Simulation summary

compound & space group & system & functional & result \\
\hline
Hf$_5$Al$_6$C$_9$ & P$\bar{3}$m1 & - & r²SCAN & bulk modulus B 209 GPa \\
Cu3In2GaO6 & P63/mcm & temperature: 300, grain: 50 & r²SCAN+U & lattice thermal conductivity along the most conductive direction at 300 K (BTE, r2SCAN+U) 17.16 W m⁻¹ K⁻¹; κ$_l$,avg (300 K, isotopically pure, BTE, r²SCAN+U) 17.10 W m⁻¹ K⁻¹; 4-phonon to total scattering rate ratio τ$_{4ph}$⁻¹/τ$_{tot}$⁻¹ for heat-carrying modes (phonon BTE, r2SCAN+U, 300 K) 15.6 %; mean free path at which the normalized cumulative κ$_{ph}$ reaches 0.5 at 300 K in r²SCAN+U BTE calculations 157.5 nm; r2SCAN+U phonon thermal conductivity in the a direction at 300 K from Boltzmann transport theory 17.16 W m⁻¹ K⁻¹; κ$_{lat}$,b (300 K, BTE, r²SCAN+U) 17.16 W m⁻¹ K⁻¹ \\